When an O atom (bonded to 2 Ti at 1.94 to 2.07 Å and 1 Zr at 2.01 Å; 2.7 Å from the defect's centre; 1.7 Å into the monoclinic ZrO2(010) from the electrode's outer plane) at F on O's site (2.0 Å into the monoclinic ZrO2(010) from the electrode's outer plane) in a stack of TiN(001)/monoclinic ZrO2(010)/TiN(001) capacitor with excess oxygen (5.5 atoms/nm²) is calculated with r2SCAN ΔSCF (remark: atoms' shifts narrowly missed their lab check; one small model of the interface), the ΔE_B(O 1s) relative to the same atom in the defect-free system is 0.12 eV.

When the reaction CCl4(g) → CCl3* + Cl* (dissociative adsorption; CCl3 goes to the As atom and Cl to the Ga atom) at a threefold atom at the trench's edge and the dimer atom that it bears (bare Ga and bare As) on clean (001) surface of GaAs in the β2(2×4) structure (2.55 nm² cell) is calculated with r2SCAN+rVV10 (remark: this method missed its lab check on barriers; a carrier lies partly on the slab's underside; a spin crossing wasn't calculated; a structure isn't fully relaxed; its electronic state is in doubt; the path was followed in a higher electronic state), the activation barrier relative to the adsorbed state is 0.32 eV, the transition-state energy relative to the separated reactants is -0.20 eV, the reverse barrier height E_b,rev is 2.08 eV and the effective energy barrier (largest climb from any state to any later state on the path) is 0.32 eV.

We ran DFT-HSE06 on substitutional S on the O site neighboring substitutional Zr on the Si site in α-quartz silicon(IV) oxide [P3221] (net spin 1 μB at charge +3 and 0 μB at charge +2, in a metastable form at charge +2) (remark: it has rearranged away from the named sites; an unsure charge correction; such values missed their lab check) and found that its ΔE_rel at q = +3, initial geometry q = +2 is 1.88 eV and its ΔE_rel at q = +2, initial geometry q = +3 is 1.47 eV.

We ran spin-polarized r2SCAN+rVV10 on geometries relaxed without spin on a shorted FeCAP made of (001)-oriented Pca21 Hf0.5Zr0.5O2 and (111)-oriented, titanium-terminated TiC electrodes (8 cation planes thick, ordered alloy, rock-salt TiC strained to fit the film, abrupt single-domain model, polarization counted from cubic fluorite, polarized from bottom to top, with one O moved from the film's outermost layer into the electrode at the bottom interface, one per 79 Å², neutral cell) (remark: the same calculation in r2SCAN+rVV10 missed its lab check; an electrode reconstructed; the defect may be spread over several sites; the film became distorted at an interface) and found that its energy change on moving that oxygen atom into the electrode is 1.00 eV.